{"compound": "shandite Co3Sn2Se2", "system": "neutral missing Co atom, supercell size: 28 atoms, reference: pure elements", "method": "r²SCAN+rVV10", "remark": "doubtful: it includes the strain energy of another functional's geometry", "energy of formation [eV]": 0.10}
{"compound": "Zr4Co7Ge3Si3", "space_group": "R3m", "system": "neutral missing Co atom (12-fold site), supercell size: 34 atoms, reference: pure elements", "method": "PET-OMat-S (machine-learned potential)", "energy of formation [eV]": 1.60}
{"compound": "haydeeite (MgH6Cu3O6Cl2)", "system": "neutral native Cl interstitial, supercell size: 36 atoms, reference: pure elements", "method": "WC", "remark": "doubtful: it includes the strain energy of another functional's geometry", "energy of formation [eV]": 0.43}
{"compound": "Al6BP7", "space_group": "R3m", "system": "neutral native P interstitial, supercell size: 42 atoms, reference: pure elements", "method": "r2SCAN", "remark": "doubtful: a reported test of magnetic order or of stability may not show what is said of it", "energy of formation [eV]": 0.26}
{"compound": "MgCdZn3O5", "space_group": "Cm", "system": "neutral missing O atom (site 4 of 5), supercell size: 30 atoms, reference: pure elements", "method": "SevenNet-l3i5+D3(BJ) (machine-learned potential)", "energy of formation [eV]": 3.53}
{"compound": "AuGa5Te8", "space_group": "P-42m", "system": "neutral Li interstitial, supercell size: 28 atoms, reference: pure elements", "method": "PBEsol", "energy of formation [eV]": -0.76}
{"compound": "kieserite-type H2NiSeO5", "system": "neutral missing H atom, supercell size: 36 atoms, reference: pure elements", "method": "PBEsol", "energy of formation [eV]": 2.05}
{"compound": "ordered GaAs0.375Sb0.625", "space_group": "P1", "system": "neutral missing As atom (site 1 of 3), supercell size: 32 atoms, reference: pure elements", "method": "LDA", "remark": "doubtful: it includes the strain energy of another functional's geometry", "energy of formation [eV]": 2.80}